Q: What does HSEsol give for monoclinic Ca₂MoO₅ (C2)?
A: The volume is 15 Å³ per atom.

Task: estimate the rVV10 result for monoclinic AgGeSeS₂ (C2/m) (+3% (001) biaxial strain).
Answer: volume 24 Å³ per atom

Task: estimate the r2SCAN+rVV10 result for trigonal NbWSSe₃ (P3m1) (at 4 GPa).
Answer: volume 19 Å³ per atom

Task: estimate the GGA-PBEsol result for SrZn2P2 (I4/mmm).
Answer: volume 19 Å³ per atom